* the (103) twin boundary in C54 TiSi2, with a the shortest axis and c the longest: RPBE (remark: not checked against measurements) W$_{sep}$ (work of separation) 2.85 J/m²
* Sigma 57 (445)[1$\bar{1}$0] symmetrical tilt GB in tungsten with the bcc structure: RPBE (remark: not checked against measurements) W$_{sep}$ (work of separation) 4.39 J/m²
* Σ9 (111)/(-1-15)[1-10] asymmetric tilt grain boundary in bcc Mo: r²SCAN (remark: not checked against measurements) W$_{sep}$ (work of separation) 4.34 J/m²
* Σ9 (111)/(-1-15)[1-10] asymmetric tilt grain boundary in CsCl-type RuAl: GGA-PBEsol (remark: not checked against measurements) W$_{sep}$ (work of separation) 4.03 J/m²
* the Σ3 (22-1)/(001)[1-10] asymmetric tilt grain boundary in bcc Nb: GGA-PBEsol (remark: not checked against measurements) W$_{sep}$ (work of separation) 4.38 J/m²
* C11b WSi$_2$(110)/C/C11b WSi$_2$(110) junction with 7.1 C atoms/nm², layers listed bottom to top, close-packed directions aligned: GGA-PBEsol (remark: the same calculation in r2SCAN missed its lab check; an idealized interface; the parted faces rebuild; a lower structure may exist) work of separation for the easiest cleavage plane 3.77 J/m²
* the Σ43 (335)[1-10] symmetric tilt grain boundary in fcc Cu: r²SCAN (remark: not checked against measurements; the work of separation may be too high; may not be converged; may depend on the cell's size) W$_{sep}$ (work of separation) 2.85 J/m²
* Σ39 (752)[-111] symmetric tilt grain boundary in fcc Rh: GGA-PBEsol (remark: not checked against measurements) W$_{sep}$ (work of separation) 4.11 J/m²
* the Σ21 (541)[-111] symmetric tilt grain boundary in fcc Al: r²SCAN (remark: not checked against measurements; the work of separation may be too high) W$_{sep}$ (work of separation) 1.65 J/m²
* (40$\bar{4}$1)[1$\bar{2}$10] symmetric tilt grain boundary in hcp Ru: RPBE (remark: not checked against measurements) W$_{sep}$ (work of separation) 4.07 J/m²
* twin boundary on the (10$\bar{1}$1) plane of WC-structure WC: GGA-PBEsol (remark: not checked against measurements) W$_{sep}$ (work of separation) 6.25 J/m²
* Σ53 (720)[001] symmetric tilt grain boundary in fcc Ir: r²SCAN (remark: not checked against measurements) W$_{sep}$ (work of separation) 4.62 J/m²
* Σ37 (610)[001] symmetric tilt grain boundary in diamond-cubic Ge: GGA-PBEsol (remark: not checked against measurements; may depend on the cell's size) W$_{sep}$ (work of separation) 1.61 J/m²
* Σ5 (210)[001] symmetric tilt grain boundary in rock-salt TiN: RPBE (remark: not checked against measurements) W$_{sep}$ (work of separation) 2.04 J/m²
* Σ5 (110)/(7-10)[001] asymmetric tilt grain boundary in bcc Ta: r²SCAN (remark: not checked against measurements; may depend on the cell's size) W$_{sep}$ (work of separation) 3.74 J/m²
* CsCl-structured NiAl(110) on both sides of 6.9 F atoms per square nanometre, layers listed bottom to top, close-packed directions aligned: r²SCAN (remark: this method missed its lab check; an idealized interface; a lower structure may exist) work of separation for the easiest cleavage plane 2.00 J/m²
* Σ7 (111) twist grain boundary in fcc Au: r²SCAN (remark: not checked against measurements) W$_{sep}$ (work of separation) 1.62 J/m²
* the Σ19 (331)[1-10] symmetric tilt grain boundary in rock-salt HfN: r²SCAN (remark: not checked against measurements) W$_{sep}$ (work of separation) 3.19 J/m²
* Σ35 (513)[11-2] symmetric tilt grain boundary in rock-salt TiC: RPBE (remark: not checked against measurements) W$_{sep}$ (work of separation) 3.31 J/m²
* Σ13 (111) twist grain boundary in diamond-cubic Si: r²SCAN (remark: not checked against measurements; the cut leaves faces that lie above the crystal's plain ones) W$_{sep}$ (work of separation) 2.68 J/m²
* MnP-structured NiSi(010) on both sides of 12.3 N atoms per square nanometre, layers listed bottom to top, close-packed directions aligned: GGA-PBEsol (remark: the same calculation in r2SCAN missed its lab check; an idealized interface; the parted faces rebuild; a lower structure may exist) work of separation for the easiest cleavage plane 2.12 J/m²
* the Σ3 (110) twist grain boundary in fluorite NiSi2: r²SCAN (remark: not checked against measurements) W$_{sep}$ (work of separation) 1.87 J/m²
* Σ13 (510)[001] STGB in CsCl-type IrAl: r²SCAN (remark: not checked against measurements; the work of separation may be too high; may not be converged) W$_{sep}$ (work of separation) 3.94 J/m²
* Σ19 (331)[1-10] symmetric tilt grain boundary in diamond-cubic C: HSE (remark: not checked against measurements) W$_{sep}$ (work of separation) 8.98 J/m²